compound & space group & theory & elastic constant (C11) [GPa] & elastic constant (C12) [GPa] & elastic constant (C13) [GPa] & elastic constant (C22) [GPa] & elastic constant (C23) [GPa] & elastic constant (C33) [GPa] \\
\hline
KSnS4 & P21/c & r2SCAN+rVV10 & 37.3 & 17.2 & 15.2 & 71.2 & 16.7 & 24.9 \\
C$_2$H$_4$O & P2$_1$/c & r2SCAN+rVV10 & 24.2 & 6.0 & 6.9 & 20.7 & 9.8 & 18.8 \\